First-principles data

crystal  symmetry  system  method  remark  result
aqueous cleavage of the Si-Cl bond of Si(OSiH3)3-Cl (a cluster model of SiO2 with leftover Cl) by water  -  in neat water with 3 additional explicit waters, direct route without adduct formation  LC-ωPBE-D3(BJ)/SMD//B3LYP-D4  this method missed its lab check  ΔG‡(25 °C, largest rise from reactants or any earlier minimum) 50.4 kJ/mol; log10 of the pseudo-first-order Eyring rate constant per bond in s⁻¹ at 25 °C in pure water 4.0
clean TiN(100)  -  reaction ethanedithiol → C2H5S2* + H* (by S-H scission, on the surface's metal atoms; ethanedithiol = 1,2-ethanedithiol), A = 1.16 nm² per cell  RPBE//r2SCAN+rVV10  r2SCAN+rVV10 missed its lab check on barriers; a structure isn't fully relaxed; its electronic state is in doubt  energy barrier with respect to the adsorbed state 0.71 eV
gaseous BOCl2  -  name: dichlorooxoboron  binary-encounter-Bethe (BEB) theory on Hartree-Fock orbitals with an ωB97M-V threshold  not checked against measurements; its ionization threshold is unsure  kiz (Maxwellian, Te = 2 eV) 7.4e-17 m³/s; kiz (Maxwellian, Te = 3 eV) 8.9e-16 m³/s; kiz (Maxwellian, Te = 5 eV) 7.8e-15 m³/s; kiz (Maxwellian, Te = 10 eV) 4.9e-14 m³/s
Ni(100)  -  -  RPBE  -  first moment of the d-projected DOS of top-layer Ni, relative to the Fermi level -1.35 eV
adlayer of acac on Cu(111)  -  1.41 nm² cell, acac: acetylacetonate  rev-vdW-DF2  not checked against measurements  coverage-dependent average formation energy per adsorbate, θ = 0.7 nm⁻², relative to CH₄, H₂O and H₂ in the gas phase 4.97 eV; coverage-dependent average formation energy per adsorbate, θ = 1.4 nm⁻², relative to CH₄, H₂O and H₂ in the gas phase 4.92 eV; coverage-dependent average formation energy per adsorbate, θ = 2.1 nm⁻², relative to CH₄, H₂O and H₂ in the gas phase 4.95 eV; coverage-dependent average formation energy per adsorbate, θ = 2.8 nm⁻², relative to CH₄, H₂O and H₂ in the gas phase 4.96 eV; coverage-dependent average formation energy per adsorbate, θ = 3.5 nm⁻², relative to CH₄, H₂O and H₂ in the gas phase 5.07 eV; coverage-dependent average formation energy per adsorbate, θ = 4.3 nm⁻², relative to CH₄, H₂O and H₂ in the gas phase 5.25 eV
Hf₀.₅Zr₀.₅O₂:(Ba,Ta) in the polar Pca2₁ phase, on 6.25% and 12.5% of cation sites respectively  -  stress-free, one Hf₁₃Zr₁₃Ta₄Ba₂O₆₄ SQS, monodomain, 1 = long axis, 3 = polarization direction with fluorite as the nonpolar reference  r2SCAN+rVV10  not checked against measurements  33 component of the piezoelectric strain tensor d -1.8 pm/V; 31 component of the piezoelectric strain tensor d -4.7 pm/V; 32 component of the piezoelectric strain tensor d -3.9 pm/V; 15 component of the piezoelectric strain tensor d -3.9 pm/V; 24 component of the piezoelectric strain tensor d 6.7 pm/V; piezoelectric strain coefficient d33,f of a laterally clamped film, along c -4.50 pm/V
amorphous InGaZnO₄ (a-InGaZnO₄)  -  Ga atom (bonded to 4 O at 1.83 to 1.86 Å) (the lower in coupling of 2 such), quenched, defect-free, sample ID 1  HSE06 on r2SCAN geometries  such values missed their lab check; a learned potential made the glass  ⁷¹Ga quadrupole coupling constant (C_Q) -10.7 MHz
Pca2_1 ZrO₂:(Gd,Ti) with 12.5% Gd and 6.25% Ti on the cation sublattice and 3.12% charge-compensating V_O on the O sublattice  -  stress-free, one Zr₂₆Gd₄Ti₂O₆₂ SQS, monodomain, 1 = long axis, 3 = polarization direction with fluorite as the nonpolar reference  LDA  not checked against measurements; the polar phase is strongly distorted  C11 350 GPa; C22 386 GPa; C33 373 GPa; C23 135 GPa; C13 118 GPa; C12 149 GPa
perovskite cell of 4 SrTiO₃ units with co-substitution of 1 Sr by La and 1 Ti by Al  -  lowest-energy arrangement considered, -1% biaxial epitaxial strain, (001) film, SG P2  DD-PBE0 on r2SCAN+rVV10 geometries  not checked against measurements; for one orientation of the dopants  theoretical VBM–CBM gap 3.6 eV
gaseous RhMe(CO)  -  name: carbonyl(methyl)rhodium  binary-encounter-Bethe (BEB) theory on Hartree-Fock orbitals with an ωB97M-V threshold  not checked against measurements; Hartree-Fock's electronic state may differ from DFT's  kiz (Maxwellian, Te = 2 eV) 5.4e-16 m³/s; kiz (Maxwellian, Te = 3 eV) 3.4e-15 m³/s; kiz (Maxwellian, Te = 5 eV) 1.8e-14 m³/s; kiz (Maxwellian, Te = 10 eV) 8.6e-14 m³/s
the first transition state in the aqueous cleavage of the Si-N bond of SiF3-NHSi(OH)3 (a cluster model of silicon nitride) by HF2⁻  -  3 further explicit waters, etchant at 1 mol/L, associative path; at this point: Si-F forms and H transfer  B3LYP-D4/C-PCM  the vibrations don't confirm a saddle  Si–N distance to the leaving group 1.662 Å; imaginary frequency magnitude 24 cm-1; forming Si–F bond distance 3.391 Å; angle between the forming bond and the leaving-group bond 56 deg
O2 adsorbed on bare GaAs(110)  -  coverage 0.74 per nm², intact  r2SCAN+rVV10  a bond of the surface opens  deformation energy of the substrate 1.87 eV; distortion energy of the adsorbate, E_dist,ads 1.84 eV; interaction energy between the deformed adsorbate and the deformed surface -4.60 eV; nonlocal correlation contribution to the adsorption energy (dispersion) -0.11 eV; ΔZPVE upon adsorption 0.05 eV; harmonic wavenumber of the highest-frequency adsorbate mode 751 cm-1
LuRh3B2  P6/mmm  -  GGA-PBEsol  not checked against measurements  ballistic conductance per unit area across the (0001) plane 0.995 ×10¹⁵ S/m²; ballistic conductance per unit area across the (101̄0) plane 0.318 ×10¹⁵ S/m²; ballistic conductance per unit area across the (112̄0) plane 0.322 ×10¹⁵ S/m²; ballistic conductance per unit area across the (101̄1) plane 0.848 ×10¹⁵ S/m²; mean ballistic G/A, averaged over all planes 0.601 ×10¹⁵ S/m²
amorphous SiO₂ bearing 4.1 OH groups per square nanometer  -  C atom (in C5H15N2Si; bonded to 3 H and N; one of 4 alike) of the adsorbed product of the step O-H* + SiMe2(NMe2)2 → O-SiMe(NMe2)2* + CH4, surface concentration Γ = 0.69 nm⁻²  PBEsol ΔSCF on r2SCAN+rVV10 geometries  its lab check passed, but had no case like this; one small patch, and a learned potential made the glass; the surface is metastable, as it has a lower form; the product may have lower forms  C 1s binding energy (referenced to the vacuum level of the adsorbate-free surface, calibrated to one measured line) 290.86 eV
gaseous Cu(hfac)(vtms)⁺  -  cation of: (hexafluoroacetylacetonato)(vinyltrimethylsilane)copper  ωB97M-V//ωB97X-D3(BJ)  -  ground state multiplicity M 2
CH₃CH₂CH₃* on γ-TiAl(110) with Al termination  -  -  optB88-vdW//rev-vdW-DF2  the same calculation in rev-vdW-DF2 missed its lab check on binding energies  free energy of adsorption with harmonic vibrational contributions at 200 °C and 10 Pa 0.74 eV; free energy of adsorption with harmonic vibrational contributions at 300 °C and 10 Pa 0.95 eV; free energy of adsorption with harmonic vibrational contributions at 400 °C and 10 Pa 1.16 eV